compound, space group, system, theory, remark, result
α-cristobalite SiO2(101) with a single-silanol density of 4.9 nm⁻², -, "band of the symmetric Mo-Cl stretch of Cl bonded to Mo (one mode per cell) at the reacting site before the step O-MoCl4* + H2S → O-MoCl3(SH)* + HCl (earlier: MoCl5 binds at O-H and loses Cl as HCl), cell covering 1.6 square nanometres", r²SCAN+rVV10, such values missed their lab check in r2SCAN+rVV10, harmonic frequency ω 401 cm-1; ν̃_harm with H replaced by ²H 402 cm-1
Ru, P63/mmc, "solute element Co at the (0001)-oriented free surface, unreconstructed stepped (01-19) slab, A- and B-type steps alternating, terraces 10.5 Å wide on average, Co impurity on an outermost-layer Ru site at the inner corner of the B step (close-packed, triangular microfacet), 8.1 Å of step per impurity", DFT-PBEsol, -, height h above the ideal (unrelaxed) step edge -2.16 angstrom; lateral offset from the unrelaxed step edge toward the lower terrace 0.77 angstrom; shortest cobalt-ruthenium distance 2.55 angstrom
CaF2, Fm-3m, "Ti on Ca's site next to a vacancy of Ca, in the lowest form on its migration path", DFT-PBEsol, a rival form or path lies close; not checked against measurements, "P_min (q = 0), lowest principal value of the elastic dipole tensor Pij (P > 0 for expansion) 1.8 eV; intermediate eigenvalue of the elastic dipole tensor in charge state 0 (positive for lattice expansion) 3.3 eV; highest principal component of the elastic dipole tensor, P_max (charge state 0, positive for expansion of the host) 6.9 eV"
InAl3P4, P-43m, "Ti on In's site, an ordered alloy", DFT-r2SCAN, -, Bader charge of the Ti atom in charge state +1 1.66 e; Bader charge of the Ti atom in charge state 0 1.54 e; Bader charge of the Ti atom in charge state -1 1.33 e
Fe4 cluster on freestanding monolayer MoS2 with one in 16 top S atoms missing, -, "adsorption only, no surface reaction", HSE06+D3(BJ)//r²SCAN+rVV10, the same calculation in r2SCAN+rVV10 missed its lab check; rests on an intact structure that is metastable against reacting with the surface; the flat form isn't level, "heaped or upright form energy, taken relative to the flat-lying form -0.22 eV"
monoclinic HfO2, P21/c, "Al–Cu defect pair (Al_{Hf}–Cu_{i}), charge 0, atom: Al with 5 O at 1.79 to 2.04 Å and 1 Cu at 2.42 Å, part of the defect", HSE06 ΔSCF on r²SCAN geometries, "such values missed their lab check, which had only other elements", Al 2p XPS chemical shift vs. Al on the Hf site (q = -1) 0.01 eV
amorphous In-Ga-Zn-O (In:Ga:Zn = 2:1:2), -, "In atom (bonded to 6 O; 3.73 Å from the defect) at an O vacancy holding one H (charge -1; as H on metal; the missing O was bonded to 1 In, 1 Ga and 1 Zn; nearest metals Ga at 1.5 Å, Zn at 1.9 Å, In at 2.0 Å, Zn at 3.4 Å and Zn at 3.7 Å)", LAK on r²SCAN geometries, "such values missed their lab check, which had only other elements; a learned potential made the glass; it may ionize in a larger cell; metals trap two of the electrons, and in HSE06 such forms are almost never as stable as charge +1", nuclear quadrupole interaction constant C_Q(¹¹⁵In) 177 MHz
amorphous HfOF2 (a-HfOF2), -, "reaction Hf(HCOO)3* + F* + HCOOH(g) → Hf(HCOO)4* + HF(g) at a top Hf atom (originally bonded to 6 F), simulation cell with a 1.39 nm² cross-section parallel to the surface", RPBE//r²SCAN+rVV10, not checked against measurements; one site of one small amorphous model, ΔE_uptake of the ligand 0.80 eV
gaseous FeBr2, -, name: iron dibromide, binary-encounter-Bethe (BEB) theory on G0W0 levels//ωB97X-D3(BJ), not checked against measurements, maximum total electron-impact ionization cross section 11.8 Å²; energy of the electron-impact ionisation cross-section maximum 66 eV
the reaction Ir(C2H4)2Cp(g) + 9/4 H2O(g) → Ir(s) + 7/8 CpH(g) + 7/4 C2H4(g) + 9/8 CO2(g) + 21/8 H2(g), -, -, ωB97M-V with measured sublimation enthalpies, this method missed its lab check, 298 K reaction enthalpy 0.87 eV
bare (110) surface of rutile TiO2, -, "etch step *TiCl + HCl(g) → *TiCl-Cl + H (on 1 O) (HCl splitting its H-Cl bond; once the site has reacted with 1 HCl), simulation cell with a 1.15 nm² cross-section parallel to the surface", r²SCAN+rVV10, sensitive to the slab's thickness, ZPE contribution to the adsorption energy of the unreacted adsorbed state 0.03 eV
diamond cubic Si, -, "Ga–Se defect pair (Ga_{Si}–Se_{Si}), charge 0, spin 1/2, about C3v symmetry, nucleus: Si with 3 Si at 2.34 Å and 1 Se at 2.49 Å, with the most spin, mean of 3 alike", r²SCAN on HSE06 geometries, probably depends on the cell's size, Voronoi spin population of the atom 0.112 electrons
amorphous In-Ga-Zn-O (In:Ga:Zn = 5:1:6), -, "Zn atom (bonded to 4 O; 3.81 Å from the defect) at interstitial H (charge -1; as a hydroxyl; nearest metals Zn at 2.3 Å, Zn at 2.6 Å, In at 2.7 Å, In at 2.9 Å and In at 2.9 Å)", HSE06 on r²SCAN geometries, "such values missed their lab check; a learned potential made the glass; it may ionize in a larger cell; metals trap two of the electrons, and in HSE06 such forms are almost never as stable as charge +1; includes a lasting rearrangement of the glass", ⁶⁷Zn quadrupole coupling C_Q (eQV_zz/h) 16.7 MHz
gas-phase reaction Mo(CH2CHCH2)Cp(CO)2 + TiCl4 ⟶ MoCpCl(CO)2 + Ti(CH2CHCH2)Cl3, -, -, ωB97X-D3(BJ), -, r(Mo–Cl) for the bond formed in the first product 2.31 angstrom; MBO(Mo–Cl) for the new bond in the first product 0.99; q_Hirshfeld(Mo) in product 1 0.41 e; d(Ti–C) of the new bond in the second product 2.15 angstrom; Mayer bond order of the second product's new titanium–carbon bond 1.73; Hirshfeld charge on Ti in the second product 0.38 e
α-Al2O3, -, "Ca-for-Al substitution (Ca_{Al}), charge +2, spin 3/2, about C3 symmetry, nucleus: Ca with 6 O at 2.16 to 2.27 Å, part of the defect, 4.12 Å from the atom with the most spin", DD-PBE0 on HSE06 geometries, the ground state is unsure; the isotropic part lacks core polarization, A_iso(⁴³Ca) -12.3 MHz; anisotropic ⁴³Ca hyperfine constant b (A∥ = a + 2b) 0.88 MHz
Hf0.5Zr0.5O2 in the orthorhombic Pbcn structure with 6.25% Mg and 12.5% Ta substitution on the cation sublattice, -, "fully relaxed, single Hf13Zr13Ta4Mg2O64 SQS", r²SCAN+rVV10, not checked against measurements, shortest edge length of the pseudo-cubic unit cell 4.909 angstrom; intermediate pseudo-cubic cell parameter 5.181 angstrom; largest pseudocubic lattice parameter 5.677 angstrom
gaseous GeH2(OH), -, name: dihydrido(hydroxo)germanium, binary-encounter-Bethe (BEB) theory on G0W0 levels//ωB97X-D3(BJ), not checked against measurements, energy of the electron-impact ionisation cross-section maximum 70 eV
amorphous In-Zn-O with In:Zn = 2:1, -, "O atom (bonded to 1 In and 3 Zn; 2.77 Å from the defect) at interstitial H (charge +1; as a hydroxyl; nearest metals In at 2.6 Å, In at 2.6 Å, In at 2.7 Å, Zn at 2.8 Å and Zn at 2.9 Å)", DFT-r2SCAN, "not checked against measurements; a learned potential made the glass; without the cell's charged background, about 0.2 eV higher per unit of positive charge; with the core hole its sign may differ", initial-state O 1s binding energy relative to the average for oxygen in the defect-free film 0.57 eV; initial-state O 1s core-level shift (CLS) from the same atom's binding energy in the pristine structure 0.12 eV
"F-covered Si0.5Ge0.5(100) surface (2×1, 1 F on each dimer atom)", -, "etch step (*Ge)(*Si)(*SiF)GeF + HF(g) → (*Ge)(*SiF)GeF2 + *SiH (HF breaking the Ge-Si back bond), Ge bound before reaction to one F (1.75 Å), two Si (2.40 and 2.47 Å) and another Ge (2.44 Å), of which the 2.40 Å bond breaks, 1.22 nm² in-plane cell", HSE06-D3(BJ)//r²SCAN+rVV10, not checked against measurements; one random arrangement of the alloy, ΔE_ads prior to reaction (< 0 when bound) -0.47 eV; energy change on forming the product from the separated reactants 0.21 eV
Pt(111)-supported Nb6 cluster, -, lowest-energy structure lying parallel to the surface, r²SCAN+rVV10, the program warned about an electronic state, closest Nb···Nb contact within the cluster 2.58 angstrom; shortest bond length to surface Pt 2.43 angstrom; Bader charge transfer from the cluster to the support (positive when the cluster loses electrons) 4.34 e; Hirshfeld-partitioned net spin moment on the supported cluster 1.7 μ_B; cluster–substrate binding energy excluding the relaxation of the detached cluster (positive = bound) 23.91 eV
zinc-blende ZnSe, F-43m, "vacancy of Se, net spin 0 μB at charge +2 and 1 μB at charge +1", DFT-r2SCAN, one charge is never the lowest (negative U), ΔQ in the one-dimensional configuration coordinate diagram (+2/+1) 8.21 amu^½ Å; largest atomic displacement between the +2 and +1 charge states 0.83 angstrom
nonpolar o-phase (Pbcn) ZrO2 (011) film with 8 layers of metal ions and vacuum on both sides, -, "orientation given in the axes of a 5.0 × 5.6 × 5.2 Å cell, both faces clean", LDA on r²SCAN+rVV10 geometries, not checked against measurements; the Pbcn crystal isn't quite a minimum; it may have no barrier to the lower form; only metastable, surface energy σ (mean of both faces) 1.64 J m-2
ordered Mg0.75Cd0.25Te, P-43m, "O-for-Te substitution (O_{Te}), alloy with an ordered atomic arrangement", DD-RSH-CAM, -, minimum stable charge state -2 e
am-Ga2O3, -, "Ga atom (neighbours O at 1.86, 1.93, 1.95 and 2.04 Å; H at 1.64 Å; nearest metal Ga at 3.09 Å; 1.64 Å from the defect) at an O vacancy holding one H (charge -1; as H on metal; the missing O was bonded to 3 Ga; nearest metals Ga at 2.0 Å, Ga at 2.0 Å, Ga at 2.6 Å, Ga at 2.7 Å and Ga at 3.0 Å)", LAK on r²SCAN geometries, such values missed their lab check; a learned potential made the glass; metals trap two of the electrons, gallium-71 quadrupolar coupling C_Q -19.8 MHz; quadrupole asymmetry parameter η 0.67